Within RPBE, diffusion of the Al self-interstitial along the coincidence interface of RuAl(110) with Ta-terminated WC-type TaN(0001) (matched at 6:10 surface cells, rotated by 24.7°, TaN strained by 1.6% and -0.5%) (remark: the same calculation in r2SCAN missed its lab check; an idealized interface; the defect's lowest form includes an antisite, and might come apart; a path might leave an antisite behind) is found to have a migration barrier in the easiest direction minus the bulk's, plus the segregation energy of -0.53 eV.

diffusion of the pair of substitutional Co and a vacancy on Si sites along the (114)[1-10] symmetric tilt grain boundary in C11b MoSi2 was studied in r2SCAN (remark: not checked against measurements; may be too low, as the bulk's cell is small), where its migration barrier in the easiest direction minus the bulk's, plus the segregation energy equals -3.95 eV.

diffusion of the Si self-interstitial along the coincidence interface of tetragonal WSi2(110) with Ti-terminated TiN(111) (matched at 4:9 surface cells, rotated by 0.2°, TiN strained by 1.2% and 0.4%) was studied in PBEsol (remark: the same calculation in r2SCAN missed its lab check; an idealized interface), where its migration barrier in the easiest direction minus the bulk's, plus the segregation energy equals -2.16 eV.